{"compound": "reaction N2H4* → 2 NH2* on Rh(111) precovered with 1.9 (MeCp) per nm²", "system": "supercell area of 1.57 nm²", "method": "r2SCAN+rVV10//rev-vdW-DF2", "remark": "the same calculation in rev-vdW-DF2 missed its lab check on clean surfaces' barriers; the slab's lower magnetic state isn't used", "activation barrier relative to the adsorbed reactant [eV]": 0.45, "ETS − E(separately adsorbed products) [eV]": 1.94}